First-principles data

At the DFT-LDA level, Cr2AsTe6 [P-31m] (on the lattice of Cr2SbTe6) shows an electronic density of states near the Fermi level (within about 0.2 eV) of 0.541 states/eV per atom, a near-EF spin polarization of -4.16 % and a maximum local spin moment of 2.304 Bohr magnetons.